Calculated properties

GaAgSSe (space group I2_12_12_1, #24), Sb(Se) center, 25% Sb | rVV10 | calculated gap between the highest occupied and lowest unoccupied levels 0.000 eV
Al3Nb2Hf4C3 (space group C2/c, #15), In(Al) center (site 2 of 2), 1 in 6 | SCAN+rVV10 | density of electronic states g(E) within roughly 0.4 eV on either side of the Fermi level 0.332 states/eV per atom
VCa3N3 (space group Cmcm, #63), (001) surface, 5.0 Å film | r2SCAN+D3(BJ) | calculated direct band gap 1.116 eV
orthorhombic FeSi2 | HSE | calculated width of the largest electronic gap close to EF 1.648 eV | calculated gap between the highest occupied and lowest unoccupied levels 1.648 eV; vs measured: band gap 0.89 eV (β, direct, optical absorption)
FePt2 (space group P63/mmc) | r²SCAN | density of electronic states g(E) within roughly 0.2 eV on either side of the Fermi level 0.636 states/eV per atom | spin polarisation of the electronic states near the Fermi level -51.27 % | max. atomic spin moment ms 3.412 μB
PtNiSe4 (space group P1, #1) | rVV10 | calculated band gap Eg 0.00 eV
Cu2NaKTe2 (space group P-3m1, #164) | HSE | calculated direct band gap 1.584 eV
Al9NbTi2 (space group C2/m, #12), Ga(Al) center (site 2 of 5), 1 in 27 | r²SCAN | substitution energy 0.05 eV
Pb5Se2Te3 (space group Immm), (100) surface, 6.7 Å film | HSE (remark: doubtful: the cells may differ in a second way, such as a distortion that only some of them made, so their differences needn't come from the stated change) | average distance from each atom to its closest neighbor 2.863 Å | shortest nearest-neighbor distance 2.616 Å
ordered Sc0.5Al0.5N (space group P4/nmm, #129), (100) surface, 12.3 Å film | optB88-vdW | calculated direct band gap 0.769 eV
Ba5Ge2Bi (space group I4/mcm, #140), neutral Ba(i) center, 32-atom cell, from the pure elements | HSE (remark: doubtful: it includes the strain energy of another functional's geometry) | energy of formation 2.08 eV
cubic La2O3 | r²SCAN | E_form -3.68 eV per atom; vs measured: La2O3 (P-3m1): formation enthalpy -447 kcal/mol (298 K)
CuCa2O3 (space group Immm, #71), Zn(Cu) center, 1 in 5 | r²SCAN | density of electronic states g(E) within roughly 0.4 eV on either side of the Fermi level 0.128 states/eV per atom
Ti2CuNiAl10 (space group Pm) | DFT-LDA | density of electronic states g(E) within roughly 0.4 eV on either side of the Fermi level 0.590 states/eV per atom
CoLiNa2H6 (space group P-3m1, #164), neutral Co(Li) center, 60-atom cell | GGA-PBEsol | net magnetic moment of the simulation cell (spin only) 2 μB | max. atomic spin moment ms 1.383 μB
Rh2MgSi (space group Fm-3m, #225), (110) surface, 10.5 Å film | HSE (remark: doubtful) | density of electronic states g(E) within roughly 0.2 eV on either side of the Fermi level 0.240 states/eV per atom
LaMg2Si2 (space group I4/mmm, #139), neutral Vac(Mg) center, 25-atom cell | r²SCAN | density of electronic states g(E) within roughly 0.4 eV on either side of the Fermi level 0.459 states/eV per atom
Ga2Cu2ScY (space group P-3m1, #164), (11-20) surface, 8.5 Å film | r²SCAN | average distance from each atom to its closest neighbor 2.590 Å | separation of the film's two opposite outermost atomic planes 6.539 Å | shortest nearest-neighbor distance 2.435 Å
Ga3AlIn4Zr8 (space group I4/mmm, #139) | PET-MAD-S 1.6 (machine-learned potential) | E_form -0.50 eV per atom
Sc4Mg5Ca (space group P4/mmm, #123), neutral Vac(Sc) center (next to 8 Mg and 6 Sc), 40-atom cell, from the pure elements | r2SCAN+D3(BJ)-ATM | energy of formation 1.79 eV
IrCo2Ga (space group F-43m), Zn substituting for Co (next to 4 Co and 4 Ir), 1 in 16 | GGA-PBEsol | substitution energy -0.59 eV
GaTi4Ge7 (space group C2, #5), Pb(Ge) center (site 1 of 5), 1 in 28 | WC | density of electronic states g(E) within roughly 0.4 eV on either side of the Fermi level 0.310 states/eV per atom
Pt4BaSi4 (space group I4/m, #87) | GGA-PBEsol | V/N 18.2 A^3/atom
ScZrBi, (001) film, about 8 Å thick (on the ordered crystal's own axes), with Hf for the outermost Sc | HSE | electron work function 3.44 eV
In2Ga3Sb5 (space group F222), Hg substituting for Ga (site 2 of 2), 1 in 9 | TM (remark: doubtful: it includes the strain energy of another functional's geometry) | substitution energy 0.84 eV
In4Co (space group R-3m, #166), Ga(In) center (12-fold site), 1 in 28 | GGA-PBEsol | density of electronic states g(E) within roughly 0.4 eV on either side of the Fermi level 0.476 states/eV per atom
FeBa3Sb2O6 (space group P-3m1, #164) | r²SCAN (remark: not the ground state) | lattice constant a 5.834 Å | c 6.951 Å
Ba8Ir4CuAu3 (space group R3m) | PET-OMat-S (machine-learned potential) | V/N 38.8 A^3/atom
Sr2Rh3PdGe4 (space group P-4m2) | GGA-PBEsol | density of electronic states g(E) within roughly 0.4 eV on either side of the Fermi level 0.618 states/eV per atom
SnRuLa3 (space group P2_1/m, #11), (010) surface, 7.2 Å film | GGA-PBEsol | average distance from each atom to its closest neighbor 2.621 Å | separation of the film's two opposite outermost atomic planes 6.488 Å | shortest nearest-neighbor distance 2.354 Å
BiSr2SbO4BrCl (space group Pm, #6) | HSE03 (remark: doubtful: it includes the strain energy of another functional's geometry) | energy relative to the composition-weighted average of Sr2Sb2O4BrCl and Sr2Bi2O4BrCl in their Pm forms -1.043 meV/atom
SrCaAg2F8 (space group I422) | BEEF-vdW | density of electronic states g(E) within roughly 0.4 eV on either side of the Fermi level 0.448 states/eV per atom